First-principles data

r²SCAN+rVV10 gives a freestanding Hf₀.₅Zr₀.₅O₂ membrane with (1̄01) faces and 8 cation layers, derived from the monoclinic P21/c polymorph (Hf/Zr in alternate layers, double-sided adsorption, 3 HCl per side, cell area 35 Å²) (remark: not checked against measurements) a γ_surf (mean of both faces, relative to the crystal and free HCl at 0 K) of -0.3 J/m², an energy with respect to the bulk monoclinic (P21/c) phase and isolated HCl at 0 K of -70.4 meV per cation and a [E(slab + n HCl) − E(bare slab) − n E(HCl)]/n of -1.446 eV. hybrid DFT (HSE06) predicts that Ga on Si's site in GeSi3 in P-4m2 (an ordered alloy, on the 2g site with 2 Si + 2 Ge neighbours at a mean 2.38 Å) (remark: may be too deep; this method missed its lab check) has a charge-state transition level (0/1-) referenced to the VBM of 0.22 eV and a charge-state transition level (0/1-) under the CBM of 0.71 eV.